We ran LAK on rhombohedral Al$_4$C$_3$ in R$\bar{3}$m (+2% biaxial strain in (10$\bar{1}$0), no Poisson relaxation) and found that its calculated direct band gap is 2.629 eV.
We ran PET-OMat-S (machine-learned potential) on orthorhombic ordered Hf$_{1.5}$Ti$_{0.5}$Ge in Fmm2 and found that its ΔE$_f$ is -0.6 eV per atom.
We ran r²SCAN on hexagonal Ag$_5$Ti in P$\bar{6}$2m and found that its theoretical density is 9.550 g/cm³, its average nearest-neighbor distance ⟨d$_{NN}$⟩ is 2.838 Å, its cell parameter a is 4.949 Å, its c-axis lattice parameter is 4.814 Å and its mean bond length between the Ti site and its 12 nearest neighbours is 2.881 Å.
When orthorhombic AlTaW in Fmm2 is calculated with HISS, the calculated E$_g$ is 0.0 eV.
When rhombohedral Ba$_3$LaO$_9$Y$_3$ in R3 is calculated with PBEsol (remark: doubtful: the cell and its end members may not have kept one structure), the energy relative to the composition-weighted average of Ba$_3$Y$_4$O$_9$ and Ba$_3$La$_4$O$_9$ in their R3 forms is 1.883 meV per atom.
When tetragonal Co$_2$PdPtSi$_2$ in P4mm is calculated with PET-OMat-S (machine-learned potential), the ΔE$_f$ is -0.6 eV per atom.
When rhombohedral ordered HgSe$_{0.8}$Te$_{0.2}$ in R3m is calculated with r²SCAN, the cell parameter a is 4.428 Å, the c-axis lattice parameter is 54.25 Å, the theoretical density is 7.822 g/cm³, the average nearest-neighbor distance ⟨d$_{NN}$⟩ is 2.689 Å, the min. Se–1NN distance is 2.655 Å and the longest Se–X distance (X = first-shell neighbor) is 2.699 Å.
When tetragonal Al$_3$W$_2$ in P4/m is calculated with HSE06 (remark: without LO-TO splitting), the highest phonon wavenumber at q = 0 (without LO–TO splitting) is 392 cm-1.
When rhombohedral Te$_2$W in R3m (biaxially strained by -1.5% in the (0001) plane) is calculated with DD-RSH-CAM, the calculated E$_g$ is 1.3 eV. Experiment gives Te2W (1T', 6-layer polytype) a band gap of 0.06 eV (quantum spin Hall monolayer on bilayer graphene/6H-SiC, ARPES).
When monoclinic As$_2$BaMgSr in Cm is calculated with r²SCAN, the calculated E$_g$ is 1.4 eV.
When In2AlGa3P4Sb2 in Cm is calculated with HSE06, the ΔE$_f$ is -0.3 eV per atom.
When CaLaPdGa in F-43m is calculated with mBEEF, the V/N is 25 A^3/atom.
We ran LDA on tetragonal Au$_2$CaGe$_2$ in I4/mmm and found that its ΔE$_f$ is -0.5 eV per atom.
We ran MACE-MPA-0 (machine-learned potential) on rhombohedral GaHRb in R$\bar{3}$m (remark: doubtful: it relaxed to a cell whose proportions differ from the given one's by over 8%) and found that its lowest ω$_{opt}$(Γ) (< 0 if imaginary) is 67.92 cm-1.
When rhombohedral Hf$_2$S$_3$Se$_3$V in R3 is calculated with r2SCAN+rVV10, the theoretical density is 6.125 g/cm³, the average nearest-neighbor distance ⟨d$_{NN}$⟩ is 2.489 Å, the cell parameter a is 6.212 Å, the c-axis lattice parameter is 18.03 Å and the mean bond length between the V site and its 6 nearest neighbours is 2.492 Å.
We ran MACE-MPA-0 (machine-learned potential) on TiS in P63/mmc (-2.4% biaxial strain in the (10-10) plane, other dimensions held) (remark: without LO-TO splitting) and found that its highest phonon wavenumber at q = 0 (without LO–TO splitting) is 383 cm-1.